ωB97M-V//ωB97X-D3(BJ) predicts that the gas-phase ion-pair formation e⁻ + Ru(C6H6)(chd) → Ru(chd)⁻ + C6H6⁺ + e⁻ (chd: 1,3-cyclohexadiene) (remark: not checked against measurements) has a thermodynamic threshold energy at 0 K of 11.83 eV. ωB97M-V//ωB97X-D3(BJ) predicts that the dissociative (e,2e) reaction of gas-phase HfF2Cl2 leading to neutral HfFCl2 and the F⁺ ion (remark: not checked against measurements) has a thermodynamic threshold energy at 0 K of 24.31 eV. ωB97M-V//ωB97X-D3(BJ) predicts that electron-impact polar dissociation of LuI gas to I⁻ + Lu⁺ (remark: not checked against measurements) has a thermodynamic threshold energy at 0 K of 6.28 eV. r²SCAN-D4//ωB97X-D3(BJ) gives the gas-phase dissociative electron attachment e⁻ + WF5(OiPr) → WF4(OiPr) + F⁻ (remark: not checked against measurements) a thermodynamic threshold energy at 0 K of 2.04 eV. B2GP-PLYP-D3(BJ)//ωB97X-D3(BJ) gives the gas-phase dissociative ionization e⁻ + GeCl3(NHtBu) → GeCl2(NHtBu)⁺ + Cl + 2 e⁻ (remark: not checked against measurements) a thermodynamic threshold energy at 0 K of 11.05 eV. PBE0-D3(BJ)//ωB97X-D3(BJ) predicts that dissociative electron attachment to gas-phase NbOBr3 yielding Br⁻ and NbOBr2 (remark: not checked against measurements) has a thermodynamic threshold energy at 0 K of 0.55 eV. CCSD(T)//ωB97X-D3(BJ) gives the dissociative (e,2e) reaction of gas-phase RhHF2 leading to neutral RhHF and the F⁺ ion (remark: not checked against measurements) a thermodynamic threshold energy at 0 K of 21.29 eV. r²SCAN-D4//ωB97X-D3(BJ) gives fragmentation of a free B(NH3) molecule into NH3⁺ + B⁻ by inelastic electron scattering (remark: not checked against measurements; the neutral has a lower form) a thermodynamic threshold energy at 0 K of 10.10 eV.